{"formula": "intact O2 molecule in the interstitial space of amorphous In–Ga–Zn oxide (In/Ga/Zn = 4/2/3)", "case": "at a site beside a void where it rests at charge 0 as a triplet O2 molecule, with O bonded to Zn at 2.35 Å, and O bonded to Zn at 2.41 Å", "xc": "HSE06 (relaxed in HSE06)", "remark": "a learned potential made the glass; not checked against measurements, and a related check on crystals missed; one site in one model", "effective correlation energy U [eV]": 0.68}
{"formula": "interstitial O2 in a-InGaZnO4 (cooling rate 3 K/ps)", "case": "at a site beside a void where it rests at charge 0 as a triplet O2 molecule, with O bonded to Zn at 2.25 Å, and O bonded to In at 2.52 Å", "xc": "DD-PBE0", "remark": "a learned potential made the glass; not checked against measurements, and a related check on crystals missed; one site in one model", "transition level below conduction band (0/-2) [eV]": 1.12, "transition level below conduction band (0/-1) [eV]": 1.39, "transition level below conduction band (-1/-2) [eV]": 0.86}
{"formula": "hydrogen interstitial defect in a-Ga-Zn-O, Ga/Zn = 2/1", "case": "E_F = E_CBM, μ = ½E(H2)", "xc": "HSE06 hybrid DFT", "remark": "a learned potential made the glass; not checked against measurements", "standard deviation over samples of the formation energy at the most stable site (charge +1) [eV]": 0.16, "standard deviation over samples of the formation energy at the most stable site (charge -1, counting only the hydride at -1) [eV]": 0.33}
{"formula": "4H-SiC", "sg": "P63mc", "case": "P–vacancy complex (PSi–VC), 4H polytype, charge 0, spin 1/2, on the quasi-cubic site of C and the quasi-cubic site of Si, about Cs symmetry, nucleus: Si with 3 C at 1.89 to 1.98 Å, 3.01 Å from the atom with the most spin, mean of 2 alike", "xc": "HSE06 hybrid DFT", "remark": "the isotropic part lacks core polarization", "principal ²⁹Si hyperfine value (smallest in size) [MHz]": -33.7, "principal ²⁹Si hyperfine value (middle in size) [MHz]": -38.9, "principal ²⁹Si hyperfine value (largest in size) [MHz]": -60.1}